clean W(110) surface, surface W atom (bonded to H and 10 W, and to Al of the adsorbate; level with the adsorbate-free surface's top heavy atom) beside the adsorbed product of the step AlHMe2 → AlMe2* + H*, coverage = 0.88/nm2 by RPBE ΔSCF on r2SCAN+rVV10 geometries (remark: its lab check passed, but had no case like this; the product may have lower forms) -> W 4f7/2 binding energy (referenced to the Fermi level, calibrated to one measured line) 31.24 eV, W 4f7/2 binding energy shift relative to the substrate peak -0.15 eV
monoclinic HfO2(010) between W(110) electrodes with 5.6 more O per nm², W atom (bonded to 1 O at 1.99 Å and 10 W at 2.64 to 3.28 Å; 2.3 Å from the defect's centre; in the electrode's outer plane) at an O vacancy (1.8 Å into the monoclinic HfO2(010) from the electrode's outer plane) in a stack by PBEsol ΔSCF on r2SCAN geometries (remark: atoms' shifts narrowly missed their lab check; one small model of the interface) -> W 4f7/2 BE (vs. EF, calibrated to one measured line) 31.37 eV, W 4f XPS chemical shift from the mean line of the electrode interior in the defect-free stack 0.23 eV, ΔE_init(W 4f) relative to the mean binding energy inside the electrode of the defect-free cell 0.41 eV, W 4f final-state shift vs. the mean peak position in the electrode interior in the absence of the defect -0.18 eV